First-principles data

Calculations on HfCp(NMe2)3 adsorbed on amorphous HfO2 with 6.7 F per nm² (molecular adsorption, coverage 0.84 nm⁻²) with r2SCAN+rVV10 (remark: one small patch, and a learned potential made the glass; the surface is metastable, as it has a lower form) yield a deformation energy of the surface of 0.58 eV, a deformation energy of the adsorbate of 1.68 eV, an interaction energy of the deformed adsorbate and surface of -4.62 eV and a nonlocal dispersion term of the adsorption energy of -1.13 eV.
With r²SCAN, we obtain for monoclinic (P21/c) HfO2 with Gd on 12.5% of the cation sites and F on 6.25% of the anion sites (stress-free, one quasi-random Hf28Gd4O60F4 cell) (remark: not checked against measurements) an energy relative to the polar Pca21 phase of -46.5 meV per formula unit.